Calculated properties

formula; space group; system; theory; remark; result; experimental value
RbFe2P4; I4/mmm; -; r2SCAN meta-GGA; -; net moment 0.00 μB per atom; -
LiMn5Ge2; R3m; -; DFT (PBE); -; "density 7.28 g/cm³; energy above competing phases 55 meV/atom; cohesive energy 3.65 eV/atom; states at Fermi level 0.71 per eV per atom"; -
RbLa2CuS4; Cmcm; -; r2SCAN meta-GGA; -; "density 4.34 g/cm³; energy above competing phases -16 meV/atom; cohesive energy 4.99 eV/atom"; -
PdSeS; P2_12_12_1; -; HSE06+D3; -; net moment 0.00 μB per atom; -
Be; Pnma; -; r2SCAN meta-GGA; -; net moment 0.00 μB per atom; -
PdBr2; R-3; spin-restricted; r²SCAN+rVV10; -; "density 5.61 g/cm³; cohesive energy 2.87 eV/atom"; "PdBr2 (P21/c): cohesive energy = 2.47 eV per atom (heats of formation); PdBr2 (amorphous): density = 5.173 g/cm³ (288 K)"
LiIr2Al; Fm-3m; -; r2SCAN meta-GGA; -; "shear modulus 96 GPa; Young's modulus 249 GPa"; -
Tl2Cu3O4; I4/mmm; -; rev-vdW-DF2; -; net moment 0.00 μB per atom; -
RbCrF6; R-3; -; r²SCAN+U; the magnetic order is undecided; net moment 0.12 μB per atom; -
CsAgSe; Cmcm; -; DFT (PBE); -; energy of formation -0.71 eV per atom; -
Sc7Mg3Zr2Si8; P2/m; -; r2SCAN meta-GGA; -; "largest atomic moment 0.11 μB; magnetisation 0.02 T; size of the spin polarisation at Fermi level 6 %; lead of parallel spins over the best other order 2 meV per magnetic atom"; -
MnCoSi4; P4/mmm; -; r2SCAN meta-GGA; -; volume 12.4 Å³ per atom; -